Computed values

CH$_{3}$Br on Al-terminated D0₂₃-ZrAl$_{3}$(110) by detailed balance with unit sticking on rev-vdW-DF2 (remark: this method missed its lab check on binding energies) -> log10(k$_{d}$/s⁻¹) for desorption at 200 °C 10.7, log10(k$_{d}$/s⁻¹) for desorption at 300 °C 11.3, log10(k$_{d}$/s⁻¹) for desorption at 400 °C 11.7
Al(dmap)Cl2 adsorbed on Al/Cu-terminated θ-CuAl2(101), dmap: 1-dimethylamino-2-propoxide by detailed balance with unit sticking on r2SCAN+rVV10//rev-vdW-DF2 (remark: the same calculation in rev-vdW-DF2 missed its lab check on binding energies) -> log10(k$_{d}$/s⁻¹) for desorption at 200 °C -2.0, log10(k$_{d}$/s⁻¹) for desorption at 300 °C 1.4, log10(k$_{d}$/s⁻¹) for desorption at 400 °C 3.8